Calculated properties

Calculations on the etch step (*Si)(*SiH)2Si(OCH3) + HCl(g) → (*Si)(*SiH)SiCl(OCH3) + *SiH2 (HCl breaking the Si-Si chain bond) on H-terminated Si(110) (one H per surface Si atom) (1.25 nm² slab model) with HSE06-D3(BJ)//r2SCAN+rVV10 (remark: its k-points omit Γ, so the gap may be too wide) yield a calculated gap of the thin slab with its surface states (before the step) of 2.52 eV, a highest occupied level of the slab (before the step, relative to vacuum) of -5.30 eV, a lowest unoccupied level of the slab (before the step, relative to vacuum) of -2.78 eV, a calculated gap of the thin slab with its surface states (at the transition state) of 2.45 eV and a calculated gap of the thin slab with its surface states (with the products adsorbed) of 2.49 eV. Calculations on the etch step (*N)2(*NH)SiF + HF(g) + HF(g) → (*N)(*NH)SiF2 + *NH + HF(g) (HF breaking the Si-N back bond (to *N), with a second HF as the proton's relay) on amorphous Si3N4 surface bearing 4.3 fluorine atoms and 4.3 NH groups per square nanometer (Si site with initial bond lengths Si-F 1.59 Å and Si-N 1.69, 1.80, 1.84 Å, breaking the 1.80 Å bond, 1.16 nm² cell) with HSE06-D3(BJ)//r2SCAN+rVV10 (remark: a ligand bridges two atoms, which the equation doesn't show; its edge-sharing tetrahedra may be unusually reactive; one patch of a glass that a learned potential made; one site of one small amorphous model; the surface is metastable, as it has a lower form) yield a calculated gap of the thin slab with its surface states (after the step, with any gaseous product gone) of 5.12 eV, a highest occupied level of the slab (after the step, with any gaseous product gone, relative to vacuum) of -7.03 eV and a lowest unoccupied level of the slab (after the step, with any gaseous product gone, relative to vacuum) of -1.90 eV. Calculations on the etch step ClF3(g) → ClF2 (on 1 O) + F (on 1 Zr) (ClF3 breaking its Cl-F bond) on bare (-111) surface of monoclinic ZrO2 (1.33 nm² slab model) with HSE06-D3(BJ)//r2SCAN+rVV10 yield a calculated gap of the thin slab with its surface states (before the step) of 5.25 eV, a highest occupied level of the slab (before the step, relative to vacuum) of -7.57 eV and a lowest unoccupied level of the slab (before the step, relative to vacuum) of -2.32 eV. With HSE06-D3(BJ)//r2SCAN+rVV10, we obtain for the reaction O-SiH2(NHtBu)* + N2O → O-SiH(NHtBu)(OH)* + N2 (oxidant's insertion; following O-H* + SiH2(NHtBu)2 → O-SiH2(NHtBu)* + tBuNH2; the grafted Si is bonded to one O of the surface) on (101) surface of α-cristobalite SiO2 with 4.9 Q³ silanols per nm² (lateral cell size 1.63 nm²) a calculated gap of the thin slab with its surface states (before the step) of 6.10 eV, a highest occupied level of the slab (before the step, relative to vacuum) of -7.13 eV, a lowest unoccupied level of the slab (before the step, relative to vacuum) of -1.03 eV, a calculated gap of the thin slab with its surface states (at the transition state) of 3.64 eV, a calculated gap of the thin slab with its surface states (after the step, with any gaseous product gone) of 6.20 eV and a highest occupied level of the slab (after the step, with any gaseous product gone, relative to vacuum) of -7.26 eV. Calculations on the etch step *AlCl + *OH + HF(g) → *AlCl-F + H2O(g) (HF turning OH into H2O) on chlorinated α-Al2O3(0001), with 5.1 terminal Cl and 5.1 bridging OH per nm² (1.37 nm² cell) with r2SCAN+rVV10 yield a calculated gap of the thin slab with its surface states (before the step) of 5.96 eV and a calculated gap of the thin slab with its surface states (after the step, with any gaseous product gone) of 5.93 eV. Calculations on the reaction SnH2* → Sn* + H2(g) (elimination from an adsorbed fragment; the group's H leaves with one of its own H atoms) bridging the two atoms of one dimer (Ge and Ge) on otherwise H-covered Si(001)-2×1, with its top layer of Ge (2.36 nm² cell) with HSE06-D3(BJ)//r2SCAN+rVV10 (remark: its k-points omit Γ, so the gap may be too wide) yield a calculated gap of the thin slab with its surface states (before the step) of 2.27 eV, a highest occupied level of the slab (before the step, relative to vacuum) of -5.25 eV, a lowest unoccupied level of the slab (before the step, relative to vacuum) of -2.98 eV, a calculated gap of the thin slab with its surface states (after the step, with any gaseous product gone) of 1.30 eV, a highest occupied level of the slab (after the step, with any gaseous product gone, relative to vacuum) of -4.90 eV and a lowest unoccupied level of the slab (after the step, with any gaseous product gone, relative to vacuum) of -3.60 eV. Calculations on the etch step *In + *OH + HCl(g) → *In-Cl + H2O(g) (HCl turning OH into H2O; once the site has reacted with 1 HCl) on bare C-type (bixbyite) In2O3(111) (1.78 nm² slab model) with r2SCAN+rVV10 yield a calculated gap of the thin slab with its surface states (before the step) of 1.41 eV and a calculated gap of the thin slab with its surface states (after the step, with any gaseous product gone) of 1.43 eV. With HSE06-D3(BJ)//r2SCAN+rVV10, we obtain for the etch step (*Ge)SiH2Cl + HF(g) + H2O(g) → *GeH + H2O(g) + SiH2ClF(g) (HF breaking the last Si-Ge back bond, with H2O as the proton's relay) on H-terminated Ge(111) (one H per surface Ge atom) (1.25 nm² slab model) (remark: its k-points omit Γ, so the gap may be too wide) a calculated gap of the thin slab with its surface states (before the step) of 1.82 eV, a highest occupied level of the slab (before the step, relative to vacuum) of -5.01 eV, a lowest unoccupied level of the slab (before the step, relative to vacuum) of -3.19 eV, a calculated gap of the thin slab with its surface states (after the step, with any gaseous product gone) of 1.82 eV, a highest occupied level of the slab (after the step, with any gaseous product gone, relative to vacuum) of -4.87 eV and a lowest unoccupied level of the slab (after the step, with any gaseous product gone, relative to vacuum) of -3.06 eV. Calculations on the etch step *Ga + *NH2 + HBr(g) → *Ga-Br + NH3(g) (HBr turning NH2 into NH3; once the site has reacted with 1 HBr) on slab of GaN(10-10) with one OH adsorbed at each top-layer Ga site and one H at each top-layer N site (0.99 nm² slab model) with HSE06-D3(BJ)//r2SCAN+rVV10 (remark: other bonds change too) yield a calculated gap of the thin slab with its surface states (after the step, with any gaseous product gone) of 2.39 eV, a highest occupied level of the slab (after the step, with any gaseous product gone, relative to vacuum) of -7.33 eV and a lowest unoccupied level of the slab (after the step, with any gaseous product gone, relative to vacuum) of -4.93 eV. Calculations on the reaction O-H* + SiH2Cl2 → O-SiH2Cl* + HCl (first ligand exchange) on hydroxylated β-Ga2O3(010) bearing 5.8 terminal and 5.8 bridging OH groups per nm² (lateral cell size 1.37 nm²) with HSE06-D3(BJ)//r2SCAN+rVV10 yield a calculated gap of the thin slab with its surface states (before the step) of 4.62 eV, a highest occupied level of the slab (before the step, relative to vacuum) of -7.80 eV and a lowest unoccupied level of the slab (before the step, relative to vacuum) of -3.18 eV. Calculations on the etch step (*NH)(*O)SiF2 + HF(g) + NH3(g) → (*NH)SiF3 + *OH + NH3(g) (HF breaking the Si-O back bond, with NH3 as the proton's relay; once the site has reacted with 1 HF) on amorphous Si2N2O with NH2, OH and NH surface densities of 1.7, 3.4 and 3.4 nm⁻², respectively (at the Si coordinated before reaction to two F (1.58, 1.60 Å), one O (1.62 Å) and one N (1.68 Å), the 1.62 Å bond breaking, 1.18 nm² cell) with HSE06-D3(BJ)//r2SCAN+rVV10 (remark: one patch of a glass that a learned potential made; one site of one small amorphous model; the surface is metastable, as it has a lower form) yield a calculated gap of the thin slab with its surface states (before the step) of 5.13 eV, a highest occupied level of the slab (before the step, relative to vacuum) of -6.18 eV and a lowest unoccupied level of the slab (before the step, relative to vacuum) of -1.05 eV. With HSE06-D3(BJ)//r2SCAN+rVV10, we obtain for a neutral Y atom on Al's site in clean AlN(0001)-(2×2) surface with Al adatoms (lateral cell size 1.00 nm²) (remark: includes a rearrangement of the surface; its k-points omit Γ, so the gap may be too wide) a calculated gap of the thin slab with its surface states (with Y in the fifth atomic layer) of 1.80 eV, a highest occupied level of the slab (with Y in the fifth atomic layer, relative to vacuum) of -4.57 eV and a lowest unoccupied level of the slab (with Y in the fifth atomic layer, relative to vacuum) of -2.77 eV. With HSE06-D3(BJ)//r2SCAN+rVV10, we obtain for the etch step (*Si)CH3 + H(g) → *Si• + CH4(g) (H• breaking the last C-Si back bond, from the C side; once the site has reacted with 2 H2) on 4H-SiC(000-1), with one H on each top C atom (0.98 nm² cell) (remark: on the hexagonally stacked one of this polytype's two terraces) a calculated gap of the thin slab with its surface states (before the step) of 3.47 eV, a highest occupied level of the slab (before the step, relative to vacuum) of -4.69 eV, a lowest unoccupied level of the slab (before the step, relative to vacuum) of -1.22 eV and a calculated gap of the thin slab with its surface states (at the transition state) of 2.11 eV. Calculations on the reaction TiCl4 → TiCl3* + Cl* (dissociative adsorption) on clean amorphous InGaZnO4 surface (lateral cell size 1.16 nm²) with HSE06-D3(BJ)//r2SCAN+rVV10 (remark: one patch of a glass that a learned potential made) yield a calculated gap of the thin slab with its surface states (before the step) of 2.99 eV, a highest occupied level of the slab (before the step, relative to vacuum) of -8.03 eV, a lowest unoccupied level of the slab (before the step, relative to vacuum) of -5.04 eV, a calculated gap of the thin slab with its surface states (at the transition state) of 3.04 eV and a calculated gap of the thin slab with its surface states (with the products adsorbed) of 2.68 eV. With r2SCAN+rVV10, we obtain for the reaction H2O → OH* + H* (dissociative adsorption) on 1L h-BN (lateral cell size 1.35 nm²) a calculated gap of the thin slab with its surface states (before the step) of 5.59 eV, a calculated gap of the thin slab with its surface states (at the transition state) of 5.19 eV and a calculated gap of the thin slab with its surface states (with the products adsorbed) of 4.73 eV. Calculations on the etch step *PH + HF(g) → F (on 1 In) + *PH-H (HF splitting its H-F bond; once the site has reacted with 1 HF) on bare InP(110) (1.47 nm² cell) with r2SCAN+rVV10 (remark: its k-points omit Γ, so the gap may be too wide) yield a calculated gap of the thin slab with its surface states (before the step) of 1.90 eV and a calculated gap of the thin slab with its surface states (with the products adsorbed) of 1.89 eV. Calculations on the reaction CH3* + H* → CH4(g) (recombinative desorption) at two bonded surface atoms (Ga-CH3 and P-H) on otherwise clean GaP(110) surface (lateral cell size 1.25 nm²) with HSE06-D3(BJ)//r2SCAN+rVV10 (remark: its k-points omit Γ, so the gap may be too wide) yield a calculated gap of the thin slab with its surface states (before the step) of 2.38 eV, a highest occupied level of the slab (before the step, relative to vacuum) of -5.88 eV, a lowest unoccupied level of the slab (before the step, relative to vacuum) of -3.49 eV, a calculated gap of the thin slab with its surface states (at the transition state) of 2.40 eV, a calculated gap of the thin slab with its surface states (after the step, with any gaseous product gone) of 2.34 eV and a highest occupied level of the slab (after the step, with any gaseous product gone, relative to vacuum) of -6.03 eV. With r2SCAN+rVV10, we obtain for a neutral Sb atom on Si's site in clean Si(001)-2×1, with its top layer of P (2.36 nm² cell) (remark: a carrier lies partly on the slab's underside; a state is metallic, and so sensitive to the k-mesh; its k-points omit Γ, so the gap may be too wide) a calculated gap of the thin slab with its surface states (with Sb in the fourth atomic layer (between the dimer rows)) of 0.00 eV, a calculated gap of the thin slab with its surface states (with Sb in the sixth atomic layer) of 0.00 eV and a calculated gap of the thin slab with its surface states (with Sb in the ninth atomic layer) of 0.03 eV.